Calculated properties

formula & space group & case & theory & remark & result \\
\hline
Si-O bond cleavage in Si(OH)F2-OH by HF in aqueous solution & - & microsolvated by 3 extra waters, 1 mol/L etchant, associative route & ωB97M-V/C-PCM//B3LYP-D4 & this method missed its lab check; the vibrations don't confirm a saddle & TS3 free energy vs. free reactants (Si-O bond rupture, 25 °C) 21.6 kJ/mol \\
γ-TiCu & P4/nmm & - & GGA-PBEsol & not checked against measurements & ρ₀λ product along a (constant mean free path approximation) 9.46 ×10⁻¹⁶ Ω m²; ρ₀λ product along c (constant mean free path approximation) 13.9 ×10⁻¹⁶ Ω m²; direction-averaged ρ₀λ product (constant mean free path approximation) 10.6 ×10⁻¹⁶ Ω m² \\
4H-carborundum & P63mc & Cd_{Si} center, h configuration on the Si sublattice, M(q = +1) = 3 μ_B, M(q = 0) = 2 μ_B & HSE06 hybrid DFT & such values missed their lab check & PL FWHM (0 K, electron capture, initial charge +1) 0.34 eV \\
antipolar orthorhombic (Pbca) ZrO2 with Ge on 12.5% of the cation sites, with the dopants filling adjacent cation planes in turn, normal to the polar phase's a axis & - & Zr28Ge4O64 supercell, cell shape and volume relaxed to zero stress & HSE06 on r2SCAN+rVV10 geometries & not checked against measurements & ΔE relative to the polar Pca2_1 phase 38.2 meV per formula unit \\
gas-phase reaction Li(acac) → Li + acac & - & acac: acetylacetonato & ωB97M(2)//PBE0-D3(BJ) & not checked against measurements & bond dissociation energy at 298 K (as an enthalpy) 477.9 kJ/mol \\
a-InGaZnO4 obtained at a quenching rate of 270 K ps⁻¹ & - & In atom (bonded to 6 O; 2.71 Å from the defect) at interstitial H (charge -1; as a hydroxyl; nearest metals Zn at 2.2 Å, Zn at 2.3 Å, In at 2.5 Å, In at 2.6 Å and In at 2.7 Å) & HSE06 on r2SCAN geometries & such values missed their lab check, which had only other elements; a learned potential made the glass; metals trap two of the electrons, and in HSE06 such forms are almost never as stable as charge +1; includes a lasting rearrangement of the glass & ¹¹⁵In NMR quadrupolar coupling parameter C_Q -155 MHz \\
a-InZnO (In:Zn = 1:5) & - & O atom (neighbours Zn at 1.97 Å (which has 4 O), Zn at 2.05 Å (4 O), Zn at 2.07 Å (4 O), In at 2.18 Å (3 O); 2.74 Å from the defect) at an O vacancy holding one H (charge 0; as H on metal; the missing O was bonded to 1 In and 2 Zn; nearest metals In at 1.7 Å, Zn at 2.2 Å, Zn at 2.5 Å, Zn at 2.6 Å and Zn at 3.1 Å) & r2SCAN meta-GGA & not checked against measurements; a learned potential made the glass; this form is never the stable one in HSE06 & isotropic hyperfine interaction constant of the ¹⁷O nucleus -28.3 MHz; smallest-magnitude principal value of the ¹⁷O hyperfine tensor -14.7 MHz; ¹⁷O HFC tensor principal value of intermediate magnitude -14.9 MHz; principal ¹⁷O hyperfine coupling constant of largest magnitude -55.4 MHz \\
an O vacancy near the interface of SiO2 on the polar faces of GaN & - & 2.5 Å into the amorphous SiO2 from interface 1, the Ga face, (0001), of GaN against SiO2, at a site bonded to 2 Si & HISS & one site in one model; a metastable level in HSE06; a lower state of another sort isn't counted; the defect moves or rebonds away from this site; a charge may be bound only by the small cell; the same calculation in HSE06 missed its lab check & Et − Ev (+2/+1), GaN 2.94 eV \\
amorphous 1:1:2 indium-gallium-zinc oxide & - & O atom (bonded to 2 In and 2 Zn; to 2 In and 1 Zn without the defect; 3.69 Å from the defect) at an O vacancy holding two H (charge +2; as one H on metal and a hydroxyl; the missing O was bonded to 2 In and 2 Zn; nearest metals In at 2.0 Å, Zn at 2.5 Å, In at 2.8 Å, Zn at 3.1 Å and Zn at 3.5 Å) & HSE06 on r2SCAN geometries & such values missed their lab check; a learned potential made the glass & ¹⁷O quadrupolar coupling constant C_Q 2.48 MHz \\
O_i defect in amorphous In-Ga-Zn oxide, cation ratio In:Ga:Zn = 1:2:1 & - & site geometry at q = 0: peroxide, O(1)–Zn 2.03 Å, O(1)–In 2.17 Å, O(2)–In 2.18, 2.25, 2.52 Å & DD-PBE0 & a learned potential made the glass; not checked against measurements, and a related check on crystals missed; a single hole may be bound too weakly; one site in one model & charge-state transition level (0/-1) under the CBM 1.69 eV; charge-state transition level (-1/-2) under the CBM 2.11 eV; charge-state transition level (0/-1) referenced to the VBM 2.11 eV; charge-state transition level (-1/-2) referenced to the VBM 1.69 eV \\
gas-phase reaction e + NbO2(OH) → OH⁺ + NbO2 + 2e & - & - & PBE0-D3(BJ)//ωB97X-D3(BJ) & not checked against measurements & thermodynamic threshold energy at 0 K 17.77 eV \\
IrAl & Pm-3m & free-standing 0.81 nm diameter [111] nanowire, 20 atoms per repeat, as Al10Ir10, 300 K, current along the wire & PBEsol on rescaled r2SCAN geometries & not checked against measurements & Sharvin conductance at a Fermi-level offset of -0.2 eV 4.01 G₀; Sharvin conductance at a Fermi-level offset of -0.1 eV 4.29 G₀; Sharvin conductance at a Fermi-level offset of +0.1 eV 3.39 G₀; Sharvin conductance at a Fermi-level offset of +0.2 eV 1.84 G₀ \\